According to MS1, SnCu₂Ti [I4/mmm] (with the lattice vectors of TiPd₂Sn) has a calculated band gap of 0.00 eV. According to HSE, Nb₃ZrC₃ [R3m] has a calculated band gap of 0.00 eV. At the LAK level, Cd₃BeSe₄ [I4̄2m] shows a calculated band gap of 1.94 eV. At the HSE level, Cd₇S₂Se₃Te₂ [R3m] shows a calculated band gap of 0.79 eV. According to HSE06+D3(BJ), In2Si2Te3S3 [Cm] has a calculated band gap of 1.31 eV. According to LDA, PbSn₂Si [P3m1] (at p = 1.5 GPa) has a calculated band gap of 0.00 eV. At the r²SCAN level, ZnAsP [Cm] (with the lattice vectors of HgAsP) shows a calculated band gap of 0.23 eV. According to GGA-PBEsol, LaGeN₂F [Cmcm] has a calculated band gap of 1.34 eV. At the DD-RSH-CAM level, Sn₆SiO₈ [F4̄3m] shows a calculated band gap of 2.66 eV. According to M06-SX, Cd₄S₂SeTe [I4̄2m] has a calculated band gap of 1.59 eV. According to HSE, Hf₂Hg₃Cs₂S₈ [P1̄] has a calculated band gap of 3.07 eV. According to HSE, RuTaAs [F4̄3m] (biaxially strained by +1.5% in the (111) plane) has a calculated band gap of 1.20 eV. According to GGA-PBEsol, TlBi₂O₄F [C2/m] (with the lattice vectors of Bi₂InO₄F) has a calculated band gap of 1.66 eV. According to DD-RSH-CAM, GeAsSe [C2/m] has a calculated band gap of 1.08 eV. At the HSE level, KMg4Sb3 [R-3m] shows a calculated band gap of 1.19 eV. According to r²SCAN, LaKGeF₆ [P3] has a calculated band gap of 4.77 eV. At the GLLB-SC level, ZnCd3SeTe3 [Pmm2] shows a calculated band gap of 1.22 eV. At the r²SCAN level, IrKRb₂O₆ [Fm3̄m] shows a calculated band gap of 0.55 eV. According to CAM-B3LYP, ZrAg₂MgSe₄ [I4̄2m] has a calculated band gap of 5.15 eV. According to PBEsol+DMFT, SnFe₅ [Cmmm] has a calculated band gap of 0.00 eV. According to HSE, strontium carbide [C2/m] (with the lattice vectors of CaC₂) has a calculated band gap of 3.07 eV. At the HISS level, Ra4S3O [C2/m] shows a calculated band gap of 3.40 eV. At the DD-RSH-CAM level, lithium strontium orthosilicate [I4̄2m] shows a calculated band gap of 8.99 eV. At the HSE level, Tl₂Sr₃As₄ [C2/m] shows a calculated band gap of 0.00 eV.